Computed values

* AgCu₆ (space group #71), (110) surface, 6.3 Å film: DFT-LDA (remark: doubtful: it includes the strain energy of another functional's geometry) surface energy 1.60 J/m²
* Pt₅Al₃ (space group #55), gold-for-platinum substitution (next to 5 Al and 7 Pt), 1 in 20: optB86b-vdW density of states within about 0.4 eV of the Fermi level 0.314 states/eV per atom
* Zr₂N₂O (space group #139), (101) surface, 7.5 Å film: DFT-LDA (remark: doubtful: it includes the strain energy of another functional's geometry) surface energy 1.17 J/m²
* CrPd₉Au₂ (space group #123): GGA-PBEsol (remark: not the ground state) lattice constant a 3.900 Å, lattice constant c 11.66 Å
* La₃Au₄Sn₂ (space group #12), (010) surface, 4.7 Å film: HSE03 (remark: doubtful) density of states within about 0.2 eV of the Fermi level 0.426 states/eV per atom
* rock-salt HfC (space group Fm-3m), Cr substituting for Hf, 1 in 16: HSE06 hybrid DFT density of states within about 0.4 eV of the Fermi level 0.133 states/eV per atom, spin polarisation near the Fermi level 19.99 %, largest spin moment on one atom 2.690 μB
* LaYIrGa (space group #38): BEEF-vdW (remark: doubtful: it includes the strain energy of another functional's geometry) formation energy -0.68 eV per atom
* ZrFeNiSi2 (space group I-4m2), neutral Fe vacancy, 25-atom cell: PBEsol+SOC density of states within about 0.4 eV of the Fermi level 0.595 states/eV per atom
* Co₃Zn (space group #123), (110) surface, 7.1 Å film: GGA-PBEsol surface energy 2.42 J/m²
* Tl₂HgGeBr₆ (space group #146), platinum-for-thallium substitution (site 1 of 2), 1 in 6: DD-RSH-CAM (remark: doubtful) calculated widest gap near the Fermi level 1.519 eV
* CrB-type SrGe (space group Cmcm): HSE12 density of states within about 0.4 eV of the Fermi level 0.251 states/eV per atom
* Na2TlPO4 (space group I-42m), (100) surface, 8.4 Å film: GGA-PBEsol calculated smallest direct gap 2.192 eV
* MgPbF₆ (space group #148), (11-20) surface, 13.3 Å film: DFT-LDA calculated smallest direct gap 2.532 eV
* Ca5Ga3 (space group Fmmm), Ba substituting for Ca (4-fold site), 1 in 20: r2SCAN meta-GGA substitution energy 0.38 eV
* ScHfPd₄Pt₂ (space group #115): r²SCAN+rVV10 density of states within about 0.4 eV of the Fermi level 0.476 states/eV per atom
* FePtPdNi (space group #119), (100) surface, 3.8 Å film: GGA-PBEsol calculated band gap 0.00 eV